Calculated properties

LaYPo₂ (space group P4/mmm)
functional: DFT-r2SCAN
remark: doubtful: the cell and its end members may not have kept one structure
LaPo–YPo mixing energy (Fm-3m endmembers as reference): 28.10 meV per atom